crystal; symmetry; theory; self-consistent r2SCAN anisotropy field [T]; κ (magnetic hardness, r2SCAN, self-consistent); theoretical limit of the maximum energy product (self-consistent r2SCAN) [kJ/m³]; magnetic polarization (J = μ_0M) from r2SCAN [T]
Fe9 Ga1 Lu2; P-6m2, no. 187; r²SCAN; -3.2; 0.00; 0; 1.41
C1 Fe6; P-31m, no. 162; r²SCAN; 3.8; 0.90; 1077; 2.33